First-principles data

Formula & Symmetry & System & Functional & Remark & Magnetic moment per atom [μB/atom] \\
\hline
Co2Pd7 & P-31m & - & r²SCAN & - & 0.72 \\
Fe3AlGe2 & P6/mmm & - & r²SCAN & - & 0.99 \\
C$_{10}$H$_{24}$Cu$_{2}$N$_{4}$O$_{8}$ & P-1 & at 4 GPa & HSE06+D3(BJ) & not the ground state & 0.04 \\
MnIr$_{3}$Al$_{2}$ & P-3m1 & at 20 GPa & mBEEF & - & 0.68 \\